[SOGGA] CaS2C2O6Cl6 [R-3] (remark: doubtful): hole mass (harmonic mean over directions) = 3.293 m_e
[r2SCAN] zinc-blende CdSe [F-43m], +2.25% uniaxial strain along [111], other dimensions held: hole mass (harmonic mean over directions) = 0.231 m_e, energy relative to the unstrained cell = 3.167 meV/atom, uniaxial stress, positive in tension = 1.809 GPa [observed: unstrained CdSe (P63mc): hole mass = 0.6 m_e (density-of-states)]